Computed values

hybrid DFT (HSE06) run on Ca2Zn2SiN4 [C2/m] finished: calculated minimum direct band gap = 2.25 eV